Calculated properties

triclinic (HI)(I$_2$) (space group No. 2), (011) face by r2SCAN+rVV10 → surface energy 0.2 J/m²
(001) GdFeO3-type TmVO$_3$ surface by r2SCAN → surface energy 1.8 J/m²
(21$\bar{3}$0) hexagonal Ti$_2$Mn$_3$Ge surface (space group No. 194) by r2SCAN → surface energy 1.8 J/m²
(100) orthorhombic La$_2$MgO$_4$ surface (space group No. 64) by r2SCAN → surface energy 1.1 J/m²
(001) orthorhombic Fe$_4$O$_5$ surface (space group No. 63) by r2SCAN → surface energy 1.3 J/m²
(112) orthorhombic Ni$_4$ZnAl$_3$ surface (space group No. 47), treated as non-magnetic by r2SCAN → surface energy 1.8 J/m²
Ti4SiC2 (space group Cmcm), (131) surface by r2SCAN → surface energy 2.3 J/m²
tetragonal silver hexafluorotantalate (AgTaF$_6$) (space group No. 132), (102) face by r2SCAN+rVV10 → surface energy 0.2 J/m²